ZnGdCsSe<sub>3</sub> [Cmcm], at 600 kelvin; r2SCAN+rVV10; a-axis κ<sub>ph</sub> within one 100 nm crystallite: 1.0 W/(m K); lattice thermal conductivity along the b axis within a single 100 nm grain: 0.30 W/(m K); lattice thermal conductivity along the c axis within a single 100 nm grain: 0.61 W/(m K)